[PBEsol on HSE06 geometries] zinc-blende Si0.5Ge0.5 in F-43m, silver replacing silicon, an ordered alloy, charge +1, spin 1, about Cs symmetry: spin population summed over all Ag atoms = 0.23 electrons, spin population summed over all Ge atoms = 1.14 electrons, spin population summed over all Si atoms = 0.64 electrons
[r2SCAN on HSE06 geometries] β-Si3N4, silver replacing silicon, charge -2, spin 1/2, about Cs symmetry: spin population summed over all Ag atoms = 0.39 electrons, spin population summed over all N atoms = 0.57 electrons, spin population summed over all Si atoms = 0.03 electrons
[r2SCAN on HSE06 geometries] rutile SnO2, silver replacing tin, charge 0, spin 1/2, about C2h symmetry: spin population summed over all Ag atoms = 0.34 electrons, spin population summed over all O atoms = 0.65 electrons, spin population summed over all Sn atoms = 0.00 electrons